Simulation summary

formula & space group & method & remark & energy of formation [eV per atom] \\
\hline
trigonal NbPt₂S₅Se & P3m1 & TM & doubtful: it includes the strain energy of another functional's geometry & -0.6 \\
tetragonal TiAu₄ & I4/m & AM05 & - & -0.3 \\
NiCu3In2 & P-3m1 & MACE-MPA-0 (machine-learned potential) & - & 0.0 \\
CaMg2NAs & P4/mmm & PET-OMat-S+D3(BJ) (machine-learned potential) & - & -0.9 \\
Ti4AlO2S & P-6m2 & hybrid DFT (HSE06) & - & -1.7 \\
orthorhombic Ca₂Hf₃ZrIr₄ & C222 & DFT (r2SCAN) & - & -0.8 \\
rhombohedral NaAsS₂ & R3̄m & DFT (r2SCAN) & - & -0.6 \\
defect chalcopyrite CoGa₂S₄ & - & DFT (LDA) & doubtful: it includes the strain energy of another functional's geometry & -0.6 \\
rhombohedral LiIrAs₂O₆ & R3 & DFT-PBEsol & - & -1.2 \\
orthorhombic Ba₂Au₄AlGaGe₂ & C222 & DFT-PBEsol & - & -0.6 \\
orthorhombic ZnCd₄SSe₄ & Imm2 & WC & doubtful: it includes the strain energy of another functional's geometry & -0.6 \\
tetragonal TaWRu₄Pt₂ & I4/mmm & DFT (r2SCAN) & - & -0.3 \\
monoclinic C₄O₆ & P2₁/c & HSE06+D3(BJ) & - & -0.7 \\
BaLaAgO4 & I4mm & WC & - & -2.2 \\
rhombohedral Hf₃Zr₃AuSn & R3 & r2SCAN+SOC & doubtful: it includes the strain energy of another functional's geometry & -0.4 \\
tetragonal PtNi₂Ga & I4̄m2 & r2SCAN+rVV10 & doubtful: it includes the strain energy of another functional's geometry & -0.4 \\
trigonal Zr₂N & P3̄m1 & TM & - & -1.3 \\
rhombohedral Pb₃HgS₂Se₂ & R3m & DFT (r2SCAN) & - & -0.5 \\
trigonal HfMoC & P31m & DFT (r2SCAN) & - & -0.5 \\
tetragonal TiPtNiZn & I4̄m2 & LAK & doubtful: it includes the strain energy of another functional's geometry & -0.6 \\
ZnHgS2 & Pmn21 & hybrid DFT (HSE06) & - & -0.5 \\
trigonal RbLiZnTe₂ & P3m1 & optB86b-vdW & - & -0.8 \\
monoclinic Ba₃MgZn₂Cu₆ & C2/m & DFT-PBEsol & - & -0.1 \\
orthorhombic FeRuB₂ & Imm2 & RPA@r2SCAN & doubtful: it includes the strain energy of another functional's geometry & -0.2 \\
Ru4ZrGe3 & Im-3m & PET-OMat-S (machine-learned potential) & - & -0.4 \\
GePb3C3Sn & Cm & DFT (r2SCAN) & - & 1.1 \\
hexagonal Ti₃FeIrGa₃ & P6̄ & BEEF-vdW & - & -0.5 \\
orthorhombic SiTeS & Ima2 & r2SCAN+D4 & - & -0.4 \\
orthorhombic Mo₂VSi₃ & Amm2 & DFT (r2SCAN) & - & -0.2 \\
monoclinic AlGa₃SnAs₂Se & Cm & PET-MAD-S 1.6 (machine-learned potential) & - & -0.3 \\
trigonal Ta₂Mo₂S₇Se & P3m1 & DFT (r2SCAN) & doubtful: it includes the strain energy of another functional's geometry & -1.1 \\
triclinic Cs₂Sb₂SeTe₃ & P1 & MACE-MPA-0 (machine-learned potential) & - & -0.6 \\